First-principles data

## Cu2Ge2HI3 in P3m1
r2SCAN with independent particles and HSE06's gap results
spread of the onset of absorption between polarisations: 1.63 eV
electronic permittivity by independent particles: 7.02
limiting solar efficiency of a film 500 nm thick: 30.0 %
absorption coefficient at 589 nm: 2.81 per μm

## InGaSe3 in P3m1
r2SCAN+rVV10 results
density: 5.53 g/cm³
energy above competing phases: 21 meV/atom
cohesive energy: 3.43 eV/atom

## Cs2PbGe in R3, (11-20)-oriented surface
r2SCAN results
remark: may be polar
surface energy: 0.24 J/m2

## MgGe4Se2 in R-3m
r2SCAN+rVV10 results
density: 4.85 g/cm³
energy above competing phases: 10 meV/atom
cohesive energy: 3.84 eV/atom

## Ta5NiGa3 in P63/mcm
r2SCAN results
calculated band gap: 0.00 eV

## AgHgInS3 in C2221
r2SCAN+rVV10 results
volume: 24.6 Å³/atom

## Pt2TiO6 in P42/mnm
r2SCAN results
shear modulus: 84 GPa
Young's modulus: 228 GPa

## TlBiO3 in R3c, temperature: 300
HSE06 results
lattice thermal conductivity in its best direction at 300 K by the Boltzmann equation in HSE06: 2.41 W/(m K)
mean lattice thermal conductivity with one isotope of each element at 300 K by the Boltzmann equation in HSE06: 2.33 W/(m K)
share of the heat-carrying phonons' scattering that is by four-phonon collisions at 300 K by the Boltzmann equation in HSE06: 12.6 %
free path beyond which half of the heat is carried at 300 K by the Boltzmann equation in HSE06: 15.8 nm
lattice thermal conductivity along a at 300 K by the Boltzmann equation in HSE06: 2.41 W/(m K)
lattice thermal conductivity along b at 300 K by the Boltzmann equation in HSE06: 2.41 W/(m K)

## Sc4As3 in I-43d
r2SCAN results
largest atomic moment: 0.38 μB
magnetisation: 0.22 T
size of the spin polarisation at Fermi level: 28 %
lead of parallel spins over the best other order: 10 meV per magnetic atom

## Tl2Si2O5 in R32
r2SCAN results
volume: 17.6 Å³/atom

## Cs3KRe2N6 in Cmc21, temperature: 300
r2SCAN results
lattice thermal conductivity in its best direction at 300 K by the Boltzmann equation in r2SCAN: 1.76 W/(m K)
mean lattice thermal conductivity with one isotope of each element at 300 K by the Boltzmann equation in r2SCAN: 1.00 W/(m K)
share of the heat-carrying phonons' scattering that is by four-phonon collisions at 300 K by the Boltzmann equation in r2SCAN: 19.1 %
free path beyond which half of the heat is carried at 300 K by the Boltzmann equation in r2SCAN: 12.2 nm
lattice thermal conductivity along a at 300 K by the Boltzmann equation in r2SCAN: 1.76 W/(m K)
lattice thermal conductivity along b at 300 K by the Boltzmann equation in r2SCAN: 0.60 W/(m K)

## ZnSb2O4 in C2/m
TASK results
calculated excess of the least direct gap over the band gap in TASK: 0.00 eV